| Crystal | Space group | System | Functional | Remark | Result | measured |
|---|---|---|---|---|---|---|
| trigonal Sn9Si2C | P3m1 | - | PBEsol+D3(BJ) | - | density of states within about 0.4 eV of the Fermi energy 0.213 states/eV per atom | - |
| V2MoFe | Fm-3m | - | BLYP | - | density of states within about 0.2 eV of the Fermi energy 0.737 states/eV per atom; shear modulus (VRH average) 89.89 GPa; Hill Young's modulus EH 235.5 GPa; elastic modulus C11 387.3 GPa; elastic modulus C12 116.4 GPa; elastic modulus C44 67.92 GPa | - |
| orthorhombic PdO2F | C222_1 | - | optB86b-vdW | doubtful: it includes the strain energy of another functional's geometry | enthalpy of formation -0.63 eV/atom | - |
| monoclinic AgCu2S2O10 | C2/m | - | AM05 | - | computed band gap 0.00 eV | - |
| tetragonal Mg4Sb2S | I4/mmm | - | PET-MAD-S 1.6 (machine-learned potential) | without LO-TO splitting | ω_max(Γ) 450 cm-1 | - |
| hexagonal Ta4ZnPbC2 | P-6m2 | - | vdW-DF | doubtful: it includes the strain energy of another functional's geometry | enthalpy of formation -0.25 eV/atom | - |
| Li2V2Se3S | P3m1 | - | hybrid DFT (HSE06) | - | computed Eg^dir 0.591 eV | - |
| tetragonal WRhNi2 | P4/mmm | - | DFT (LDA) | doubtful: it includes the strain energy of another functional's geometry | enthalpy of formation -0.05 eV/atom | - |
| coesite (silicon(IV) oxide) | C2/c | (010) plane strained biaxially by -0.8% | non-SCC DFTB (tight binding) | - | energy difference ΔE with respect to the unstrained lattice 1.083 meV atom⁻¹; mean in-plane stress σ∥ (positive = tensile) -1.905 GPa | - |
| rhombohedral BaPdAuGa | R3m | - | DFT (r2SCAN) | - | elastic modulus C13 37.07 GPa; elastic modulus C33 83.33 GPa; elastic modulus C44 15.65 GPa; Voigt-Reuss-Hill Poisson ratio ν_VRH 0.343; longitudinal wave velocity of the polycrystalline aggregate 3.207 km/s; transverse acoustic velocity vT in polycrystalline form 1.568 km/s | - |
| cubic Cr2Ir | Fd-3m | - | LDA (VWN) | - | density of states within about 0.2 eV of the Fermi energy 0.771 states/eV per atom | - |
| PrFeSiGe | Amm2 | - | DFT-PBEsol | - | volume 17.1 Å^3/atom | - |
| Mg2PN3 | Cmc21 | -2.4% biaxial strain in the (100) plane | mBEEF | - | average electron effective mass 0.42 mₑ | - |
| tetragonal Pt5CuP | P4/mmm | (001) plane strained biaxially by -1.5% | DFT (r2SCAN) | - | relative change in the (001) interplanar spacing 1.674 % | - |
| N-diniobium pentoxide | C2/m | (100) plane strained biaxially by -1.5% | DFT (r2SCAN) | - | average electron effective mass 0.70 mₑ | Nb2O5 (α): electron mass 4 m_e (oxygen-deficient, n-type, Seebeck effect) |
| LiScZr2O6 | R3 | - | SevenNet-0+D3(BJ) (machine-learned potential) | without LO-TO splitting | ω_max(Γ) 712 cm-1 | - |